Simulation summary

Task: estimate the r2SCAN meta-GGA result for CrIrO4 (Cmmm, No. 65).
Answer: ΔE_f -1.58 eV/atom